At the r2SCAN meta-GGA level, Yb2RuH6 in Fm-3m shows a √⟨u²⟩ per Cartesian component for Yb at 0 K of 0.035 angstrom, a √⟨u²⟩ per Cartesian component for Ru at 0 K of 0.034 angstrom and a √⟨u²⟩ per Cartesian component for H at 0 K of 0.140 angstrom.

At the HSE06+SOC level, positive charge carriers (holes) in olivine-type SnMg₂S₄ shows a (S²σ/τ)_max at room temperature of 13 ×10¹⁰ W/(m K² s), a (S²σ/τ)_max at T = 600 K of 30 ×10¹⁰ W/(m K² s) and a (S²σ/τ)_max at T = 900 K of 40 ×10¹⁰ W/(m K² s).